{"compound": "amorphous ternary oxide containing indium and gallium in a mole ratio of 1 to 1", "system": "In atom (neighbours O at 2.05, 2.10, 2.14 and 2.35 Å; H at 1.80 Å; nearest metal Ga at 3.15 Å; 1.8 Å from the defect) at interstitial H (charge -1; as H on metal; nearest metals In at 1.8 Å, In at 2.0 Å, Ga at 3.1 Å, Ga at 3.5 Å and Ga at 3.7 Å)", "method": "r²SCAN", "remark": "such values missed their lab check, which had only other elements; a learned potential made the glass; usually not the lowest form at this charge", "quadrupole coupling C_Q of ¹¹⁵In [MHz]": 183, "field-gradient asymmetry η": 0.45}
{"compound": "amorphous indium gallium zinc oxide with an atomic ratio of In:Ga:Zn = 10:1:1", "system": "In atom (bonded to 5 O; to 6 O without the defect; 2.18 Å from the defect) at an O vacancy (charge 0; the missing O was bonded to 3 In and 1 Ga; nearest metals Ga at 1.5 Å, In at 2.2 Å, In at 2.2 Å, In at 2.8 Å and In at 3.6 Å)", "method": "r²SCAN", "remark": "such values missed their lab check, which had only other elements; a learned potential made the glass; the structure isn't a minimum in HSE06; includes a lasting rearrangement of the glass", "quadrupole coupling C_Q of ¹¹⁵In [MHz]": -202, "field-gradient asymmetry η": 0.88}
{"compound": "amorphous In-Ga-Zn oxide (In:Ga:Zn = 1:1:4)", "system": "In atom (bonded to 5 O at 2.08 to 2.25 Å), defect-free, quenched sample 5", "method": "r²SCAN", "remark": "such values missed their lab check, which had only other elements; a learned potential made the glass", "quadrupole coupling C_Q of ¹¹⁵In [MHz]": 161, "field-gradient asymmetry η": 0.42}
{"compound": "amorphous In-Zn oxide (In:Zn = 2:1)", "system": "In atom (bonded to 6 O; 2.87 Å from the defect) at interstitial H (charge -1; as a hydroxyl; nearest metals Zn at 2.5 Å, In at 2.5 Å, Zn at 2.5 Å, In at 2.9 Å and Zn at 3.1 Å)", "method": "HSE06 on r²SCAN geometries", "remark": "such values missed their lab check, which had only other elements; a learned potential made the glass; it may ionize in a larger cell; metals trap two of the electrons, and in HSE06 such forms are almost never as stable as charge +1", "quadrupole coupling C_Q of ¹¹⁵In [MHz]": -228}
{"compound": "amorphous ternary oxide containing indium and gallium in a mole ratio of 1 to 2", "system": "In atom (with a share of the trapped electrons; neighbours O at 2.15, 2.23, 2.25 and 2.31 Å; nearest metal Ga at 2.74 Å; 1.59 Å from the defect) at an O vacancy (charge 0; the missing O was bonded to 1 In and 2 Ga; nearest metals In at 1.6 Å, Ga at 1.7 Å, Ga at 2.4 Å, Ga at 3.2 Å and Ga at 3.7 Å)", "method": "HSE06 on r²SCAN geometries", "remark": "such values missed their lab check, which had only other elements; a learned potential made the glass", "quadrupole coupling C_Q of ¹¹⁵In [MHz]": 248, "field-gradient asymmetry η": 0.44}
{"compound": "amorphous ternary oxide containing indium and zinc in a mole ratio of 1 to 3", "system": "In atom (bonded to 6 O; 3.69 Å from the defect) at interstitial H (charge -1; as H on metal; nearest metals Zn at 1.6 Å, Zn at 1.7 Å, Zn at 2.0 Å, Zn at 2.6 Å and Zn at 3.4 Å)", "method": "LAK on r²SCAN geometries", "remark": "such values missed their lab check, which had only other elements; a learned potential made the glass; usually not the lowest form at this charge", "quadrupole coupling C_Q of ¹¹⁵In [MHz]": -226}
{"compound": "amorphous ternary oxide containing indium and zinc in a mole ratio of 5 to 1", "system": "In atom (bonded to 5 O at 2.07 to 2.24 Å), defect-free, quenched sample 6", "method": "HSE06 on r²SCAN geometries", "remark": "such values missed their lab check, which had only other elements; a learned potential made the glass", "quadrupole coupling C_Q of ¹¹⁵In [MHz]": 339}
{"compound": "amorphous indium gallium zinc oxide with an atomic ratio of In:Ga:Zn = 4:1:1", "system": "In atom (bonded to 5 O; 3.15 Å from the defect) at an O vacancy holding one H (charge +1; as H on metal; the missing O was bonded to 3 In; nearest metals In at 2.1 Å, In at 2.3 Å, In at 2.5 Å, In at 3.1 Å and In at 3.2 Å)", "method": "r²SCAN", "remark": "such values missed their lab check, which had only other elements; a learned potential made the glass; the sign means little, as η is near 1", "quadrupole coupling C_Q of ¹¹⁵In [MHz]": -282, "field-gradient asymmetry η": 0.91}
{"compound": "amorphous In-Ga-Zn oxide (In:Ga:Zn = 1:4:1)", "system": "In atom (bonded to 6 O at 2.11 to 2.26 Å), defect-free, quenched sample 5", "method": "r²SCAN", "remark": "such values missed their lab check, which had only other elements; a learned potential made the glass", "quadrupole coupling C_Q of ¹¹⁵In [MHz]": -141, "field-gradient asymmetry η": 0.30}
{"compound": "In2O3 in the amorphous phase", "system": "In atom (neighbours O at 2.05, 2.06, 2.07 and 2.11 Å; nearest metal In at 3.32 Å; 2.23 Å from the defect) at an O vacancy (charge +2; the missing O was bonded to 3 In; nearest metals In at 2.1 Å, In at 2.2 Å, In at 2.5 Å, In at 3.4 Å and In at 3.8 Å)", "method": "LAK on r²SCAN geometries", "remark": "such values missed their lab check, which had only other elements; a learned potential made the glass", "quadrupole coupling C_Q of ¹¹⁵In [MHz]": 315, "field-gradient asymmetry η": 0.37}
{"compound": "InGaZnO4 in the amorphous phase", "system": "In atom (bonded to 5 O; 3.97 Å from the defect) at an O vacancy (charge +2; the missing O was bonded to 1 In and 2 Zn; nearest metals Zn at 2.0 Å, In at 2.2 Å, Zn at 2.4 Å, Ga at 2.7 Å and Ga at 2.7 Å)", "method": "HSE06 on r²SCAN geometries", "remark": "such values missed their lab check, which had only other elements; a learned potential made the glass", "quadrupole coupling C_Q of ¹¹⁵In [MHz]": 228}
{"compound": "amorphous indium gallium zinc oxide with an atomic ratio of In:Ga:Zn = 2:1:2", "system": "In atom (bonded to 5 O; to 4 O without the defect; 3.70 Å from the defect) at an O vacancy (charge 0; the missing O was bonded to 2 In and 1 Zn; nearest metals In at 1.7 Å, In at 1.9 Å, Zn at 2.0 Å, Zn at 2.9 Å and Ga at 3.6 Å)", "method": "r²SCAN", "remark": "such values missed their lab check, which had only other elements; a learned potential made the glass", "quadrupole coupling C_Q of ¹¹⁵In [MHz]": 230, "field-gradient asymmetry η": 0.51}
{"compound": "amorphous In-Ga oxide (In:Ga = 2:1)", "system": "In atom (bonded to 6 O; 3.52 Å from the defect) at an O vacancy (charge 0; the missing O was bonded to 1 In and 2 Ga; nearest metals Ga at 1.5 Å, In at 2.1 Å, Ga at 2.1 Å, In at 3.0 Å and In at 3.5 Å)", "method": "HSE06 on r²SCAN geometries", "remark": "such values missed their lab check, which had only other elements; a learned potential made the glass", "quadrupole coupling C_Q of ¹¹⁵In [MHz]": 186}
{"compound": "amorphous ternary oxide containing indium and zinc in a mole ratio of 1 to 5", "system": "In atom (bonded to 5 O and 1 H; to 6 O without the defect; 2.27 Å from the defect) at an O vacancy holding one H (charge -1; as H on metal; the missing O was bonded to 1 In and 3 Zn; nearest metals Zn at 1.9 Å, Zn at 2.0 Å, Zn at 2.1 Å, In at 2.6 Å and Zn at 3.1 Å)", "method": "LAK on r²SCAN geometries", "remark": "such values missed their lab check, which had only other elements; a learned potential made the glass; metals trap two of the electrons, and in HSE06 such forms are almost never as stable as charge +1", "quadrupole coupling C_Q of ¹¹⁵In [MHz]": 218}
{"compound": "amorphous In-Zn oxide (In:Zn = 1:1)", "system": "In atom (bonded to 5 O and 1 H; to 5 O without the defect; 1.93 Å from the defect) at interstitial H (charge -1; as H on metal; nearest metals Zn at 1.6 Å, In at 1.9 Å, Zn at 2.2 Å, In at 3.2 Å and In at 3.2 Å)", "method": "HSE06 on r²SCAN geometries", "remark": "such values missed their lab check, which had only other elements; a learned potential made the glass; usually not the lowest form at this charge", "quadrupole coupling C_Q of ¹¹⁵In [MHz]": -77}
{"compound": "amorphous In-Ga-Zn oxide (In:Ga:Zn = 2:1:1)", "system": "In atom (neighbours O at 2.08, 2.11, 2.12, 2.13 and 2.17 Å; nearest metal Zn at 2.96 Å; 2.32 Å from the defect) at an O vacancy (charge +2; the missing O was bonded to 2 In and 1 Ga; nearest metals In at 2.0 Å, In at 2.3 Å, Ga at 2.5 Å, In at 3.1 Å and In at 3.4 Å)", "method": "LAK on r²SCAN geometries", "remark": "such values missed their lab check, which had only other elements; a learned potential made the glass; includes a lasting rearrangement of the glass", "quadrupole coupling C_Q of ¹¹⁵In [MHz]": 254, "field-gradient asymmetry η": 0.62}
{"compound": "amorphous ternary oxide containing indium and zinc in a mole ratio of 1 to 2", "system": "In atom (bonded to 6 O; 2.57 Å from the defect) at interstitial H (charge +1; as a hydroxyl; nearest metals Zn at 2.3 Å, Zn at 2.4 Å, Zn at 2.5 Å, In at 2.6 Å and Zn at 2.7 Å)", "method": "LAK on r²SCAN geometries", "remark": "such values missed their lab check, which had only other elements; a learned potential made the glass; includes a lasting rearrangement of the glass", "quadrupole coupling C_Q of ¹¹⁵In [MHz]": -98}
{"compound": "amorphous indium gallium zinc oxide with an atomic ratio of In:Ga:Zn = 1:1:2", "system": "In atom (bonded to 5 O; 2.81 Å from the defect) at an O vacancy holding two H (charge +2; as one H on metal and a hydroxyl; the missing O was bonded to 1 In, 1 Ga and 2 Zn; nearest metals Zn at 2.0 Å, Zn at 2.0 Å, In at 2.2 Å, Ga at 2.4 Å and Zn at 3.4 Å)", "method": "LAK on r²SCAN geometries", "remark": "such values missed their lab check, which had only other elements; a learned potential made the glass", "quadrupole coupling C_Q of ¹¹⁵In [MHz]": -286}
{"compound": "amorphous indium gallium zinc oxide with an atomic ratio of In:Ga:Zn = 2:3:1", "system": "In atom (bonded to 4 O; to 5 O without the defect; 2.56 Å from the defect) at interstitial H (charge -1; as H on metal; nearest metals Zn at 1.6 Å, Zn at 1.8 Å, In at 2.6 Å, Ga at 3.1 Å and Ga at 3.4 Å)", "method": "HSE06 on r²SCAN geometries", "remark": "such values missed their lab check, which had only other elements; a learned potential made the glass; usually not the lowest form at this charge; includes a lasting rearrangement of the glass", "quadrupole coupling C_Q of ¹¹⁵In [MHz]": 379}
{"compound": "amorphous indium gallium zinc oxide with an atomic ratio of In:Ga:Zn = 1:2:1", "system": "In atom (bonded to 6 O; 3.99 Å from the defect) at an O vacancy holding two H (charge +2; as one H on metal and a hydroxyl; the missing O was bonded to 2 In, 1 Ga and 1 Zn; nearest metals Zn at 2.0 Å, In at 2.2 Å, In at 2.3 Å, Ga at 2.5 Å and In at 3.4 Å)", "method": "HSE06 on r²SCAN geometries", "remark": "such values missed their lab check, which had only other elements; a learned potential made the glass", "quadrupole coupling C_Q of ¹¹⁵In [MHz]": -277}
{"compound": "amorphous In-Ga-Zn oxide (In:Ga:Zn = 5:1:6)", "system": "In atom (with a share of the trapped electrons; neighbours O at 2.08, 2.16 and 2.55 Å; nearest metal Zn at 2.50 Å; 3.32 Å from the defect) at an O vacancy holding one H (charge -1; as H on metal; the missing O was bonded to 3 In and 1 Zn; nearest metals Zn at 1.7 Å, In at 1.9 Å, In at 2.7 Å, Zn at 3.1 Å and In at 3.2 Å)", "method": "r²SCAN", "remark": "such values missed their lab check, which had only other elements; a learned potential made the glass; metals trap two of the electrons, and in HSE06 such forms are almost never as stable as charge +1", "quadrupole coupling C_Q of ¹¹⁵In [MHz]": -561, "field-gradient asymmetry η": 0.59}
{"compound": "amorphous indium gallium zinc oxide with an atomic ratio of In:Ga:Zn = 3:2:1", "system": "In atom (bonded to 6 O; 3.61 Å from the defect) at an O vacancy (charge +2; the missing O was bonded to 1 In, 1 Ga and 2 Zn; nearest metals Ga at 2.3 Å, Zn at 2.3 Å, Zn at 2.5 Å, In at 2.6 Å and Zn at 3.1 Å)", "method": "r²SCAN", "remark": "such values missed their lab check, which had only other elements; a learned potential made the glass", "quadrupole coupling C_Q of ¹¹⁵In [MHz]": -193, "field-gradient asymmetry η": 0.71}
{"compound": "amorphous indium gallium zinc oxide with an atomic ratio of In:Ga:Zn = 2:1:3", "system": "In atom (bonded to 6 O; 3.71 Å from the defect) at an O vacancy holding two H (charge 0; as two H on metals; the missing O was bonded to 2 In and 2 Zn; nearest metals In at 2.2 Å, In at 2.2 Å, Zn at 2.4 Å, Zn at 3.1 Å and Zn at 3.1 Å)", "method": "LAK on r²SCAN geometries", "remark": "such values missed their lab check, which had only other elements; a learned potential made the glass; the sign means little, as η is near 1", "quadrupole coupling C_Q of ¹¹⁵In [MHz]": -228}
{"compound": "amorphous ternary oxide containing indium and gallium in a mole ratio of 1 to 5", "system": "In atom (bonded to 5 O; 3.56 Å from the defect) at an O vacancy (charge 0; the missing O was bonded to 1 In and 2 Ga; nearest metals Ga at 1.5 Å, In at 1.8 Å, Ga at 2.3 Å, Ga at 3.2 Å and Ga at 3.4 Å)", "method": "HSE06 on r²SCAN geometries", "remark": "such values missed their lab check, which had only other elements; a learned potential made the glass", "quadrupole coupling C_Q of ¹¹⁵In [MHz]": 142}